Computed values

With DFT (r2SCAN), we obtain for a (201) slab of Sc2GaSi2 (P4/mbm, no. 127) a specific surface energy of 1.2 J/m^2.